DFT results

When orthorhombic Ba4Fe3O10 (#64) is calculated with r²SCAN+U, the electron mass (along c) is 12 m_e, the electron mass (along b) is 22 m_e and the electron mass (along a) is 40 m_e.
When EuIr2P2 (P3221) is calculated with DFT-r2SCAN, the largest spin moment within a sphere is 6.75 μB.